Simulation summary

Formula  Space group  Method  Mean Bader charge (Cd) [e]  Mean Bader charge (Ga) [e]  Mean Bader charge (P) [e]  Mean Bader charge (S) [e]
rhombohedral CdGaPS  R3m  DFT (r2SCAN)  0.82  1.01  -0.89  -0.95